Simulation summary

MgFeIr₂ in Fm3̄m, No. 225, (110) surface, slab thickness = 6.4 Å | DFT-HSE06 (remark: doubtful: it includes the strain energy of another functional's geometry) | surface energy 2.38 J/m2